formula & symmetry & case & functional & remark & result \\
\hline
2-atom Ti nucleus on H-terminated Si(111) (1 H per top Si) & - & lowest-energy isomer located, incl. any surface reaction & rev-vdW-DF2 & the same calculation in r2SCAN+rVV10 missed its lab check; it reacts with the surface, and a lower structure may well be missing & E$_b$/n relative to isolated adatoms (positive = attractive) 1.28 eV; formation energy per metal atom (reference: bulk metal) 1.45 eV; per-atom atomization energy of the supported cluster, to free atoms and the bare surface 3.93 eV \\
OH-terminated α-cristobalite SiO$_2$(101), 4.9 single SiOH/nm² & - & reaction O-Hf(C5H5)(NMe2)2* → O-HfH(C5H5)(NMe2)* + MeN=CH2 (β-hydride elimination; following O-H* + HfCp(NMe2)3 → O-Hf(C5H5)(NMe2)2* + HNMe2; the grafted Hf is bonded to one O of the surface), in-plane supercell area 1.63 nm² & r2SCAN+rVV10 & - & q$_B$(reacting Hf, TS) 2.33 e; q$_B$(reacting N, TS) -1.29 e; q$_B$(reacting C, TS) 0.68 e; q$_B$(reacting H, TS) -0.45 e \\
cubic InAs & F$\bar{4}$3m, no. 216 & Ge incorporated on the In sublattice, charge +1, defect conc. 1E20 cm-3, w/o free-carrier scattering & PBEsol (partly with r2SCAN force constants) + T-matrix and Boltzmann transport & the same calculation in r2SCAN missed its lab check on dopants that give free carriers; the defect's scattering is probably a little low; the host's gap nearly or wholly closes in this functional & average rate of phonon scattering by defects at 0.5 THz from bond-stiffness changes alone 0.020 ns⁻¹; average rate of phonon scattering by defects at 1 THz from bond-stiffness changes alone 1.2 ns⁻¹; average rate of phonon scattering by defects at 1.5 THz from bond-stiffness changes alone 30 ns⁻¹; average rate of phonon scattering by defects at 2 THz from bond-stiffness changes alone 36 ns⁻¹ \\
bare rutile GeO$_2$(110) with atomic Cl adsorbed & - & surface coverage 0.93 /nm² & r2SCAN+rVV10 & not checked against measurements; depends on the slab's thickness & adsorbate binding energy E$_b$ (more negative = stronger binding) -1.21 eV; binding energy relative to ½ Cl$_2$ (negative = more stable than ½ Cl$_2$) 0.10 eV \\
the aqueous cleavage of the Si-F bond of SiH3-F by water (helped by HF) & - & 3 further explicit waters, etchant at 1 mol/L, associative path & ωB97M-V/SMD//B3LYP-D4 & this method missed its lab check & Gibbs free energy of activation ΔG‡ at 25 °C for the greatest climb from the reactants or any previously reached minimum 63.6 kJ/mol; log10(k$_{Eyring}$/s⁻¹) per bond at 25 °C with 1 mol/L etchant 1.7; log_10 of the second-order transition-state theory rate constant per bond in M⁻¹ s⁻¹ (25 °C, dilute limit) 1.7 \\
amorphous Al2O3 with 7.2 OH per nm² & - & WCl5 adsorbed on a full inhibitor layer of aniline (bound by aniline + OH* → C6H6N* + H2O; 4.5 per nm²), less one molecule per cell,, 1.11 nm² cell, gas at 10 Pa & transition-state theory on HSE06-D3(BJ)//r2SCAN+rVV10 & not checked against measurements; one patch of a glass that a learned potential made; the slab has a lower form; with estimated vibrations & common logarithm of the fraction of sites occupied by the intact molecule at equilibrium at 400 °C, disregarding reactions -7.7 \\
Sn in place of one Si atom in the top plane of the Si-terminated MnP-type RhSi(011) surface & - & axes b < a < c & rev-vdW-DF2 & this method missed its lab check on pure metals & substitution energy referenced to solid α-Sn and solid Si 0.18 eV; segregation energy relative to the equivalent site 4.2 Å below the surface (negative if this site is favored) -1.35 eV \\
monoclinic ZrO2 & P21/c & Sn migration by the interstitial mechanism, path: the lowest for long-range travel along one line, charge +4 & HSE06 hybrid DFT & not checked against measurements & diffusion barrier 2.25 eV; volume of migration, defined as +∂E$_m$/∂p 5.2 Å³; dE_m/dε for in-plane biaxial strain, (001) plane (ε > 0 in tension) -66 meV/%; change in migration barrier per unit tensile strain, uniaxial stress along [100] -62 meV/% \\
La$_2$Zn$_{17}$ & R$\bar{3}$m, no. 166 & relaxed using the r2SCAN functional & PBEsol + Boltzmann transport with a constant relaxation time & the same calculation in r2SCAN missed its lab check on Hall coefficients for a constant mean free path & 295 K ordinary Hall coeff. (low field, B along a, − for electrons, + for holes) 1.68 ×10⁻¹⁰ m³/C; ordinary weak-field Hall coefficient at 295 K with the field along the c axis (negative for electron-like carriers) 4.53 ×10⁻¹⁰ m³/C; 295 K ordinary Hall coeff. (low field, avg. over directions, − for electrons, + for holes) 2.63 ×10⁻¹⁰ m³/C \\
the gas-phase dissociation RuO2Br → RuOBr + O & - & - & r2SCAN-D4//ωB97X-D3(BJ) & not checked against measurements; a ground state's spin is unsure & bond dissociation energy at 0 K 5.35 eV \\
surface reaction cyclo[C(CH$_2$CH$_3$)(SiI$_3$)CHCHCHCH](ads) → EtCp(ads) + SiI$_3$(ads) on Si-terminated IrSi(011) (b < a < c setting) & - & - & rev-vdW-DF2 & - & d$_{TS}$(C-Si), breaking bond 2.49 angstrom; abs(ν$_{imag}$) at the TS, rigid slab 115 1/cm; total net Bader charge of the adsorbed species in the TS geometry -0.68 e; ZPVE correction to the forward barrier height -0.05 eV \\
reaction TiCpCl* → Ti(Cp)* + Cl* on Al-terminated γ-TiAl(110) & - & - & harmonic transition-state theory on RPBE//rev-vdW-DF2 & may include the slab's own magnetism & log10 k$_f$(200 °C) in s⁻¹ 8.6; log10 k$_f$(300 °C) in s⁻¹ 9.4; log10 k$_f$(400 °C) in s⁻¹ 9.9; log10(k$_{rev}$/s⁻¹) at 300 °C, per site at unit coverages 9.7 \\